{"formula": "Ru3Co4Ag", "sg": "P1", "xc": "GGA-PBEsol", "magnetization M [μ_B/atom]": 0.77}
{"formula": "CeCu2LiP2", "case": "thin (11-20)-oriented layer, ~8 Å thick, outermost Ce replaced by La", "xc": "HSE", "magnetization M [μ_B/atom]": 0.08}
{"formula": "Cs2NiBr5", "sg": "I4mm", "case": "(100) surface, 7.5 Å film", "xc": "r2SCAN+rVV10", "magnetization M [μ_B/atom]": 0.12}
{"formula": "CuGaMn (10-10)", "sg": "No. 189", "case": "t_film = 8.1 Å", "xc": "r2SCAN+rVV10", "magnetization M [μ_B/atom]": 1.35}
{"formula": "FeGeMn (100)", "sg": "No. 62", "case": "t_film = 12.8 Å", "xc": "HSE", "magnetization M [μ_B/atom]": 2.01}
{"formula": "Ga2MnPd (110)", "sg": "No. 123", "case": "t_film = 5.9 Å", "xc": "HSE", "magnetization M [μ_B/atom]": 0.96}
{"formula": "FeNiVZn3", "sg": "No. 139", "xc": "GGA-PBEsol", "remark": "doubtful", "magnetization M [μ_B/atom]": 0.44}
{"formula": "CmAs", "case": "(001) film, about 12 Å thick, with Er for the outermost Cm", "xc": "GGA-PBEsol", "magnetization M [μ_B/atom]": 2.38}
{"formula": "GdTe2Tl", "sg": "No. 166", "xc": "HSE", "magnetization M [μ_B/atom]": 1.75}
{"formula": "K2Pd2CoS4", "sg": "Fmmm", "case": "(110) surface, 7.9 Å film", "xc": "LDA", "magnetization M [μ_B/atom]": 0.26}
{"formula": "CoGe2Sr (11-20)", "sg": "No. 166", "case": "t_film = 4.0 Å", "xc": "r²SCAN", "magnetization M [μ_B/atom]": 0.54}
{"formula": "B6CrHf2 (10-10)", "sg": "No. 191", "case": "t_film = 13.8 Å", "xc": "HSE", "magnetization M [μ_B/atom]": 0.22}
{"formula": "CuO8P2Sr2 (001)", "sg": "No. 12", "case": "t_film = 18.8 Å", "xc": "HISS", "remark": "not the ground state", "magnetization M [μ_B/atom]": 0.08}
{"formula": "CaGe6Mn4 (100)", "sg": "No. 121", "case": "t_film = 9.5 Å", "xc": "GGA-PBEsol", "magnetization M [μ_B/atom]": 0.69}
{"formula": "Cs4O4Ru", "sg": "No. 87", "xc": "r2SCAN+D3(BJ)", "remark": "not the ground state", "magnetization M [μ_B/atom]": 0.22}
{"formula": "SbSeU (100)", "sg": "No. 129", "case": "t_film = 6.1 Å", "xc": "GGA-PBEsol", "magnetization M [μ_B/atom]": 0.78}
{"formula": "CoNi2", "sg": "No. 15", "xc": "HSE", "magnetization M [μ_B/atom]": 1.15}
{"formula": "Cl6HgMnRb2", "sg": "No. 225", "xc": "HSE", "remark": "not the ground state", "magnetization M [μ_B/atom]": 0.50}
{"formula": "Fe", "sg": "No. 225", "xc": "LDA", "remark": "doubtful", "magnetization M [μ_B/atom]": 0.00, "lab value": "Fe (Im-3m): saturation moment per atom 2.22 μB (ground state)"}
{"formula": "CuNi4Pt4", "sg": "No. 139", "xc": "r²SCAN", "magnetization M [μ_B/atom]": 0.53}
{"formula": "CoPt2Ni2", "sg": "R3m", "case": "(11-20) surface, 9.2 Å film", "xc": "BEEF-vdW", "magnetization M [μ_B/atom]": 0.76}
{"formula": "AlGdO3 perovskite (100)", "sg": "No. 62", "case": "t_film = 10.6 Å", "xc": "HSE", "magnetization M [μ_B/atom]": 1.40}
{"formula": "FePd4", "sg": "I4/m", "xc": "r²SCAN", "magnetization M [μ_B/atom]": 0.91}
{"formula": "CrRbSe2 (11-20)", "sg": "No. 164", "case": "t_film = 3.8 Å", "xc": "optB86b-vdW+U+SOC", "magnetization M [μ_B/atom]": 0.75}
{"formula": "Co3Ru2", "case": "thin (100)-oriented layer, ~11 Å slab cut parallel to {211} of the cubic parent structure, with Fe occupying the outermost Ru sites", "xc": "HSE", "magnetization M [μ_B/atom]": 1.91}
{"formula": "Cl5Cs2MoO", "sg": "No. 107", "xc": "GGA-PBEsol", "magnetization M [μ_B/atom]": 0.11}
{"formula": "double perovskite La2MnNiO6 (010)", "sg": "No. 14", "case": "t_film = 5.4 Å", "xc": "r2SCAN+rVV10", "magnetization M [μ_B/atom]": 0.50}
{"formula": "BaMn3As3", "sg": "P63/m", "case": "(0001) surface, 10.2 Å film", "xc": "EV93", "remark": "doubtful", "magnetization M [μ_B/atom]": 0.11}
{"formula": "FeRuSnZr (110)", "sg": "No. 216", "case": "t_film = 11.1 Å", "xc": "r²SCAN", "remark": "doubtful", "magnetization M [μ_B/atom]": 0.37}
{"formula": "CrLaS3 (001)", "sg": "No. 62", "case": "t_film = 6.5 Å", "xc": "GGA-PBEsol", "magnetization M [μ_B/atom]": 0.60}
{"formula": "GdOs2Si2", "sg": "No. 139", "xc": "GGA-PBEsol", "magnetization M [μ_B/atom]": 1.41}
{"formula": "FeIn3Sc4", "sg": "No. 123", "xc": "GGA-PBEsol", "magnetization M [μ_B/atom]": 0.06}